formula & space group & system & method & work function φ [eV] \\
\hline
Zr6SnBi2 & P-62m & (11-20) surface, ending in 2 Zr over SnBi2 & DFT (r2SCAN) & 3.32 \\